DFT results

TiW (110) [bcc (110)] contact on c-BN (110) | r2SCAN+rVV10 with HSE06 band edges (remark: this method failed a lab check: a barrier's change between two metals on one substrate) | barrier height Φ_Bn: 3.14 eV | barrier height Φ_Bp: 2.65 eV
Fm-3m LiF(100) on Fd-3m Si(100) | r2SCAN+rVV10 | work of interfacial separation: 0.263 J m-2 | minimum interfacial distance: 2.85 Å | interface dipole: -1.06 eV
KMgF₃ (100) with a Fe (110) overlayer, fit 3 | r2SCAN+rVV10 | minimum interfacial distance: 2.72 Å | interface dipole: 1.08 eV
Li₂Se (111) with a Pt (111) overlayer | r2SCAN+rVV10 (remark: this method failed a lab check: work of separation) | work of interfacial separation: 1.02 J m-2
Sr₅Cd₃Sb₃F₇ in P4/nmm | HSE06 with spin-orbit coupling where it matters, at 300 K | valence-band DOS effective mass m_d* from HSE06: 0.73 m0
Fm-3m YP(100) on Ia-3 In2O3(110) | r2SCAN+rVV10 with HSE06 band edges (remark: this method failed a lab check: a barrier's change between two metals on one substrate) | barrier height Φ_Bn: -0.251 eV | barrier height Φ_Bp: 2.85 eV
AlGaAs (Al content 6.25%)/In₀.₄₃₇₅Al₀.₅Ga₀.₀₆₂₅As₀.₃₁₂₅P₀.₆₈₇₅ on GaAs(001) | HSE06 + SOC | conduction band lineup (In₀.₄₃₇₅Al₀.₅Ga₀.₀₆₂₅As₀.₃₁₂₅P₀.₆₈₇₅ measured from Al₀.₀₆₂₅Ga₀.₉₃₇₅As): 0.191 eV | valence band lineup (Al₀.₀₆₂₅Ga₀.₉₃₇₅As measured from In₀.₄₃₇₅Al₀.₅Ga₀.₀₆₂₅As₀.₃₁₂₅P₀.₆₈₇₅): 0.501 eV | calculated bandgap of Al₀.₀₆₂₅Ga₀.₉₃₇₅As: 1.37 eV | calculated bandgap of In₀.₄₃₇₅Al₀.₅Ga₀.₀₆₂₅As₀.₃₁₂₅P₀.₆₈₇₅: 2.06 eV
Li₃TaO₄ (001) with a BaZrO₃ (100) overlayer | r2SCAN+rVV10 | work of interfacial separation: 2.27 J m-2 | minimum interfacial distance: 2.04 Å | interface dipole: -0.709 eV